[r2SCAN] melt-quenched amorphous InGaZnO4 (quench rate 3 K/ps), In atom (bonded to 5 O; 2.67 Å from the defect) at interstitial H (charge -1; as a hydroxyl; nearest metals Ga at 2.3 Å, Ga at 2.5 Å, In at 2.7 Å, In at 2.9 Å and Ga at 2.9 Å) (remark: such values missed their lab check, which had only other elements; a learned potential made the glass; it may ionize in a larger cell; metals trap two of the electrons, and in HSE06 such forms are almost never as stable as charge +1; includes a lasting rearrangement of the glass): ¹¹⁵In nuclear quadrupole coupling constant (C_Q) = 141 MHz, EFG asymmetry parameter η = 0.54